Simulation summary

Heusler LuCu2In (space group Fm-3m)
functional: r2SCAN
N(E) within ~0.2 eV of EF: 0.302 states/eV per atom
mean Fermi speed: 7.601 10⁵ m/s

CuZn2O3 (space group I-4m2)
functional: PBE
N(E) within ~0.2 eV of EF: 0.672 states/eV per atom
largest local spin magnetic moment μ_spin: 0.001 μB

CdTe (space group P63/mmc)
functional: PBEsol
remark: doubtful
N(E) within ~0.2 eV of EF: 0.220 states/eV per atom

monoclinic TiTaGe2Si2 (space group C2)
functional: LAK
N(E) within ~0.2 eV of EF: 0.256 states/eV per atom